DFT results

r²SCAN+rVV10 gives the Ru-Pt-Al compound RuPtAl<sub>2</sub> [P4/mmm] a mean density of states in a window of roughly ±0.4 eV centred on E<sub>F</sub> of 0.164 states/eV per atom. r2SCAN meta-GGA predicts that BaSr2Zn3O6 [C2] has a formation enthalpy of -2.3 eV per atom. GGA-PBEsol predicts that the Fe-Ni compound Fe<sub>7</sub>Ni<sub>2</sub> [P-3m1] has a transverse sound velocity v<sub>t</sub> of the polycrystalline aggregate of 3.090 km s⁻¹ and a Debye temperature from elastic constants of 461.7 K. SOGGA gives Mo substituting for Mn (next to 1 Fe, 1 Mn, 8 Ni and 2 Pt) in Mn2Fe3Pt3Ni8 [Pm] (1 in 4) (remark: doubtful: it includes the strain energy of another functional's geometry) an energy of substitution of 0.1 eV. PET-OMat-S (machine-learned potential) gives PbSn2Se2Te [P3m1] a G<sub>Hill</sub> of 10.08 GPa, a Hill Young's modulus E<sub>H</sub> of 27.29 GPa, an elastic stiffness coefficient c<sub>11</sub> of 61.15 GPa, an elastic stiffness coefficient c<sub>12</sub> of 21.81 GPa, an elastic stiffness coefficient c<sub>13</sub> of 23.62 GPa and an elastic stiffness coefficient c<sub>33</sub> of 32.52 GPa. r²SCAN+SOC gives the (10-10) surface of TiNb2C [P63/mmc] (10.6 Å film) a mean density of states in a window of roughly ±0.2 eV centred on E<sub>F</sub> of 1.058 states/eV per atom. r²SCAN+rVV10 predicts that ScCrW4 [Cm] has an average volume per atom of 16 Å³ per atom. vdW-DF-cx gives Y substituting for La in LaAuSi [P-6m2] (1 in 8) (remark: doubtful: it includes the strain energy of another functional's geometry) an energy of substitution of 0.1 eV. rev-vdW-DF2 gives the hafnium carbide Hf<sub>3</sub>C<sub>2</sub> [C2/m] a calculated bandgap of 0.0 eV. mBEEF predicts that the (010) facet of La-Ni-Ag-Zn compound La<sub>2</sub>NiAgZn [P2<sub>1</sub>/m] (9.0 Å thick) has a mean density of states in a window of roughly ±0.2 eV centred on E<sub>F</sub> of 0.738 states/eV per atom. GGA-PBEsol predicts that the V<sub>Ge</sub><sup>0</sup> defect (10-fold site) in lanthanum nickel germanide LaNi<sub>6</sub>Ge<sub>4</sub> [P-6m2] (calculated in a cell of 33 atoms) has a mean density of states in a window of roughly ±0.4 eV centred on E<sub>F</sub> of 0.624 states/eV per atom. GGA-PBEsol gives Zr substituting for Cu in Cu2ZnSnSe4 [I-42m] (1 in 10) (remark: doubtful) a total spin magnetic moment of the cell of 0.483 μB and a largest atomic spin magnetic moment of 0.099 μB. r2SCAN meta-GGA predicts that the W-Al compound WAl<sub>5</sub> [P6<sub>3</sub>22] has a mean density of states in a window of roughly ±0.4 eV centred on E<sub>F</sub> of 0.181 states/eV per atom. r²SCAN+D3(BJ) predicts that the niobium gallium carbide Nb<sub>3</sub>Ga<sub>2</sub>C [P4<sub>1</sub>32] has an average volume per atom of 14 Å³ per atom. r2SCAN meta-GGA gives the platinum nickel silicide Pt<sub>6</sub>Ni<sub>5</sub>Si [Cmmm] an a-axis length of 3.866 Å, a b lattice parameter of 11.60 Å, a c-axis lattice parameter of 7.029 Å, a ρ of 15.72 g/cc, a nearest-neighbor distance averaged over all atoms of 2.575 Å and a separation of the closest pair of atoms of 2.545 Å. HSE06 hybrid DFT predicts that Hf<sub>6</sub>Zr<sub>2</sub>C<sub>4</sub>N [C2/m] has an average volume per atom of 15 Å³ per atom.